Computed values

Cu2GaY3(01-13) surface (P-3m1)
functional: r2SCAN
γ_surf: 1.22 J m-2

SeTe2Zn3(101) surface (Cc)
functional: r2SCAN+rVV10
γ_surf: 0.46 J m-2

EuF7Hf(001) surface (P21)
functional: r2SCAN+rVV10
γ_surf: 0.38 J m-2

BPt2Sc(11-20) surface (P6222)
functional: r2SCAN
γ_surf: 1.85 J m-2